First-principles data

Al4CoZnO8 (F-43m) / r2SCAN+U / largest atomic magnetic moment 2.49 μB / μ_0M_s 0.00 T / magnetic energy difference ΔE = E_other − EFM (lowest-energy other order) -3 meV per magnetic atom
Bi2MnSr3O (P4/nmm) / r²SCAN / largest atomic magnetic moment 4.43 μB / μ_0M_s 0.00 T / magnetic energy difference ΔE = E_other − EFM (lowest-energy other order) -183 meV per magnetic atom
CrFe3O6 (R32) / HSE06 / largest atomic magnetic moment 3.98 μB / μ_0M_s 0.00 T / magnetic energy difference ΔE = E_other − EFM (lowest-energy other order) -185 meV per magnetic atom
Fe2VB2 (Pmmn) / r²SCAN (remark: the magnetic order is undecided) / largest atomic magnetic moment 2.84 μB / μ_0M_s 1.26 T / absolute DOS spin polarization at EF 5 % / magnetic energy difference ΔE = E_other − EFM (lowest-energy other order) 2 meV per magnetic atom